Within r2SCAN meta-GGA, WRuN (P4/nmm) is found to have a density ρ of 14.39 g/cm^3, a mean nearest-neighbour distance of 2.302 Å, a unit cell dimension a of 2.815 Å, a c-axis length of 8.708 Å and a mean distance between the tungsten site and the 5 closest atoms of 2.137 Å.
niobium subcarbide (No. 164) was studied in GGA-PBEsol, where its density ρ equals 7.926 g/cm^3, its mean nearest-neighbour distance equals 2.180 Å, its unit cell dimension a equals 3.110 Å, its c-axis length equals 4.947 Å and its average distance from Nb to its 3 nearest neighbors equals 2.180 Å. As measured, it has a density of 7.85 g/cm³ (Mo2C type, x-ray) and a = 3.122, c = 4.964 Å (Mo2C type).
Within r2SCAN meta-GGA, ScP2 (P6/mmm) is found to have a density ρ of 3.552 g/cm^3, a mean nearest-neighbour distance of 2.534 Å, a unit cell dimension a of 4.050 Å, a c-axis length of 3.519 Å and a mean distance between the phosphorus site and the 3 closest atoms of 2.338 Å.
SnPbTe₂ (No. 123) was studied in GGA-PBEsol, where its density ρ equals 7.520 g/cm^3, its mean nearest-neighbour distance equals 3.176 Å, its average distance from Pb to its 6 nearest neighbors equals 3.177 Å and its average distance from Sn to its 6 nearest neighbors equals 3.177 Å.
Li₂CuSb (No. 194) was studied in GGA-PBEsol, where its density ρ equals 4.685 g/cm^3, its mean nearest-neighbour distance equals 2.631 Å, its unit cell dimension a equals 4.404 Å, its c-axis length equals 8.407 Å and its mean distance between the antimony site and the 11 closest atoms equals 2.783 Å.
Within GGA-PBEsol, antifluorite lithium sulphide (No. 225) is found to have a density ρ of 1.691 g/cm^3. As measured, Li2S (Fm-3m) has a density of 1.66 g/cm³ (given as specific gravity).
Within GGA-PBEsol, KCdBi (No. 129) is found to have a density ρ of 6.054 g/cm^3, a mean nearest-neighbour distance of 3.213 Å, a unit cell dimension a of 4.875 Å, a c-axis length of 8.322 Å and a mean distance between the bismuth site and the 4 closest atoms of 3.027 Å.
wurtzite zinc telluride (No. 186) was studied in GGA-PBEsol, where its density ρ equals 5.732 g/cm^3, its mean nearest-neighbour distance equals 2.627 Å, its unit cell dimension a equals 4.280 Å, its c-axis length equals 7.046 Å and its mean distance between the zinc site and the 4 closest atoms equals 2.628 Å. Experiment gives it a = 4.31, c = 7.09 Å (hexagonal high-temperature form, high-temperature form, above 430 C). Experiment gives ZnTe (zincblende, F-43m) a density of 5.7 g/cm³.
Within GGA-PBEsol, HfNb3N4 (P-6m2) is found to have a density ρ of 9.996 g/cm^3, a mean nearest-neighbour distance of 2.196 Å, a unit cell dimension a of 2.991 Å, a c-axis length of 11.00 Å and a mean distance between the niobium site and the 6 closest atoms of 2.198 Å.
wolfram (No. 229) was studied in GGA-PBEsol, where its density ρ equals 19.44 g/cm^3, its mean nearest-neighbour distance equals 2.732 Å, its unit cell dimension a equals 3.155 Å and its mean distance between the tungsten site and the 8 closest atoms equals 2.732 Å. Experiment gives W (Im-3m) a density of 19.35 g/cm³ (cubic, 293 K) and a = 3.163 Å (bcc, 298 K, recovered after high-pressure laser heating, powder XRD).
Within GGA-PBEsol, InAl₂P₃ (No. 156) is found to have a density ρ of 3.291 g/cm^3, a mean nearest-neighbour distance of 2.390 Å, a unit cell dimension a of 3.962 Å, a c-axis length of 9.717 Å and a mean distance between the indium site and the 4 closest atoms of 2.499 Å.
Within r2SCAN meta-GGA, gray tin (elemental tin) (under biaxial strain of -2% in the (001) plane) is found to have a density ρ of 5.689 g/cm^3, a mean nearest-neighbour distance of 2.824 Å, a shortest Sn–neighbor distance in the first coordination shell of 2.824 Å, a maximum distance from Sn to its first-shell neighbors of 2.824 Å and an out-of-plane strain normal to (001) of 1.868 %. In experiments on unstrained Sn (diamond, Fd-3m), the density is 5.765 g/cm³ (293 K).